r2SCAN predicts that wolframite-type scandium orthotantalate has a κL along a at 300 K (BTE, r2SCAN) of 9.72 W/m-K, a b-axis lattice thermal conductivity at 300 K from the Boltzmann transport equation with r2SCAN of 6.75 W/m-K, a lattice thermal conductivity κL in the c direction at 300 K from the phonon BTE with the r2SCAN functional of 11.87 W/m-K, a phonon mean free path at which the normalized cumulative κL reaches 0.5 (BTE with r2SCAN, T = 300 K) of 42.0 nm, a mean κ_lat at 300 K with no phonon–isotope scattering (r2SCAN phonon BTE) of 9.45 W/m-K and a four-phonon scattering rate of heat-carrying phonons normalized to their total rate at 300 K (Boltzmann equation, r2SCAN functional) of 3.3 %.

r2SCAN+rVV10 predicts that Cs2Bi2ZnS5 in Pnma has a shear modulus of 19 GPa and a Young's modulus of elasticity of 48 GPa.

phonons at Γ and the response to a field (r2SCAN+rVV10) gives NbI2Cl2 in Immm (temperature: 900, bands: hse06, carriers: holes, doping: 19) a static dielectric constant εs (AMSET input) of 8.5 and an effective polar optical phonon energy of 24 meV.

r2SCAN+rVV10 gives NaAl6Sb7Te8Cl24 in P1 an E_f of -1.26 eV per atom.